Computed values

Within r²SCAN on r²SCAN+rVV10 geometries, a surface O atom (bonded to Hf, and to Ta of the adsorbate; accepting an H bond from O; level with the adsorbate-free surface's top heavy atom) beside the adsorbed product of the step O-Ta(NtBu)(NEt2)2* + H2O → O-Ta(NtBu)(NEt2)(OH)* + HNEt2 (earlier: Ta(NtBu)(NEt2)3 binds at O-H and loses NEt2 as HNEt2) on hydroxylated monoclinic HfO2(-111), with 2.3 terminal OH and 2.3 bridging OH per nm² (coverage 0.76 per nm²) (remark: the product may have lower forms) is found to have a ground-state partial charge on O from Bader analysis of -1.19 e and a Bader charge of O with the core hole (hole charge included) of -0.73 e.
Within HSE06 hybrid DFT, the (Fe_{Ga}–Sn_{Ga}) defect complex in gallium nitride GaN (charge 0, spin 2, about Cs symmetry, nucleus: Ga with 4 N at 1.91 to 1.96 Å, 3.13 Å from the atom with the most spin, mean of 2 alike) is found to have a ⁶⁹Ga quadrupole coupling constant of -10.3 MHz, a η of 0.45, a Voronoi spin population of the atom of 0.008 electrons, a site-projected net spin of s character (PAW sphere) of 0.002 electrons, a p-orbital spin population in the atom's PAW sphere of 0.003 electrons and a d contribution to the site's PAW-sphere spin magnetisation of 0.003 electrons.
Within one-shot HSE06 on r²SCAN+rVV10 orbitals and geometries, a free-standing (001) slab of tetragonal (P42/nmc) Hf₀.₅Zr₀.₅O₂ with 6 cation layers (indexed on a 3.6 × 3.6 × 5.2 Å cell, Hf and Zr in alternate planes, with 2 × (O replaced by 2 F) on each face per 26 Å² cell) (remark: not checked against measurements; it may have no barrier to the lower form; only metastable) is found to have a surface energy γ (mean of both faces, relative to the crystal and free HF and H2O at 0 K) of -0.83 J/m2 and a ΔE vs. bulk m-phase (P21/c) and free HF and H₂O at 0 K of -96.1 meV per cation.
Within HSE06 hybrid DFT, the (Al_{Si}–Fᵢ) defect complex in α-quartz SiO₂ in P3₂21 (net spin 0 μB at charge 0 and 1 μB at charge -1) (remark: the same atoms are lower as another defect) is found to have a trap level Et − Ev (0/-1) of 2.41 eV and a trap depth Ec − Et (0/-1) of 5.41 eV.